Simulation summary

Calculations on AgBi5Se8 (F-43m) with G₀W₀@r2SCAN (with r2SCAN's spin-orbit coupling added) yield a calculated least direct gap by G0W0 with spin-orbit coupling of 1.27 eV and a calculated excess of the least direct gap over the band gap by G0W0 with spin-orbit coupling of 0.09 eV.
With G₀W₀@r2SCAN (with r2SCAN's spin-orbit coupling added), we obtain for ordered Cs0.5Na0.5Sn0.25Si2.75As2.5P0.5 (Pm) a calculated least direct gap by G0W0 with spin-orbit coupling of 2.33 eV and a calculated excess of the least direct gap over the band gap by G0W0 with spin-orbit coupling of 0.03 eV.